DFT results

- Mg₂Sn₂GeO₈ (C2/m, no. 12), Sb-on-Sn substitution (Sb_Sn), on 1 of 4 sublattice sites: MACE-MPA-0 (machine-learned potential) substitution energy 0.90 eV
- Mo3VS6Se2 (P-6m2), Cl substituting for S (site 2 of 3), 1 in 18: PET-OMat-S (machine-learned potential) (remark: doubtful: it includes the strain energy of another functional's geometry) substitution energy 0.46 eV
- SrLa₂InN (strontium lanthanum indium nitride) (P2/m, no. 10), Ga-on-In substitution (Ga_In), on 1 of 6 sublattice sites: r2SCAN meta-GGA substitution energy 0.48 eV
- Sr₄SbAs (P4/mmm, no. 123), Y-on-Sr substitution (Y_Sr), on 1 of 16 sublattice sites: r2SCAN+D3(BJ)+SOC (remark: doubtful: it includes the strain energy of another functional's geometry) substitution energy 0.77 eV
- Ag₅InSn intermetallic (P4/mmm, no. 123), Ge-on-Sn substitution (Ge_Sn), on 1 of 4 sublattice sites: optB88-vdW (remark: doubtful: it includes the strain energy of another functional's geometry) substitution energy 0.47 eV
- Ag₃In₄Sn intermetallic (P3m1, no. 156), Sb-on-Sn substitution (Sb_Sn), on 1 of 4 sublattice sites: r2SCAN+SOC (remark: doubtful: it includes the strain energy of another functional's geometry) substitution energy 0.00 eV
- C15 ScAl2 (Fd-3m), Si substituting for Al, 1 in 16: SevenNet-l3i5 (machine-learned potential) substitution energy -0.16 eV
- Mg₆ZnAl intermetallic (C2/m, no. 12), Ga-on-Zn substitution (Ga_Zn), on 1 of 4 sublattice sites: DFT (PBEsol) substitution energy -0.21 eV